Simulation summary

* h-BN (P6₃/mmc, hexagonal), Mg-for-B substitution, at the measured lattice, charge +1, spin 1, about C3v symmetry, nucleus: B with 3 N at 1.44 to 1.45 Å, 2.78 Å from the atom with the most spin, mean of 3 alike: r2SCAN on HSE06 geometries (remark: in a test radical the isotropic part was over 25% off the all-electron value) a_iso(¹¹B) -1.49 MHz, b(¹¹B) (A∥ = a + 2b) 0.39 MHz